Formula; System; Theory; Remark; Electron affinity (from the bulk band edge, mean of both faces) [eV]
free-standing (001) slab of monoclinic (P21/c) HfO2 with 6 cation layers; clean surface; HSE06 on r2SCAN+rVV10 geometries; "not checked against measurements; the k-mesh can miss a band edge"; 2.84
free-standing Hf0.5Zr0.5O2 slab (parent phase: tetragonal P42/nmc, orientation: (001), cation layers: 6); clean (2×1) surface unit cell, Hf planes alternating with Zr planes, indexed to a 3.6 × 3.6 × 5.2 Å bulk cell; one-shot HSE06 on r2SCAN+rVV10 orbitals and geometries; "not checked against measurements; it may have no barrier to the lower form; only metastable; the k-mesh can miss a band edge"; 2.90
(100)-cut slab of B1-ZnO (Fm-3m) with 5 cationic layers and vacuum on both sides; clean surface; r2SCAN+rVV10; "not checked against measurements; the k-mesh can miss a band edge"; 3.73
(100)-cut slab of B1-MgO (Fm-3m) with 8 cationic layers and vacuum on both sides; (2×2) cell, NH-for-O substitution at a coverage of 2 per 35 Å² on each side; r2SCAN+rVV10; "not checked against measurements; sensitive to the arrangement of H; the k-mesh can miss a band edge"; -0.54